With harmonic transition-state theory on optB88-vdW//rev-vdW-DF2, we obtain for the cleavage of adsorbed RhO(chd) into surface-bound RhO and chd fragments on Rh(211) (chd: 1,3-cyclohexadiene) (remark: the same calculation in rev-vdW-DF2 missed its lab check on barriers; an adsorbate's ring lies on the surface, and has nearly left its metal; the barrier may be too low, as DFT didn't follow the whole path) a log10(k_1/s⁻¹), forward step, T = 200 °C of 11.0, a log10(k_1/s⁻¹), forward step, T = 300 °C of 11.2 and a log10(k_1/s⁻¹), forward step, T = 400 °C of 11.4. Calculations on cyclo[CCH2CH2CHCHCHCH2CH]* → cyclo[CCH2CH2CCHCH2CHCH]* + H* on Ir(100) with harmonic transition-state theory on optB88-vdW//rev-vdW-DF2 (remark: the same calculation in rev-vdW-DF2 missed its lab check on barriers) yield a log10(k_1/s⁻¹), forward step, T = 200 °C of 9.0, a log10(k_1/s⁻¹), forward step, T = 300 °C of 9.6, a log10(k_1/s⁻¹), forward step, T = 400 °C of 10.1 and a log10 of the reverse reaction rate per site in s⁻¹ at unit coverages and 300 °C of 7.1.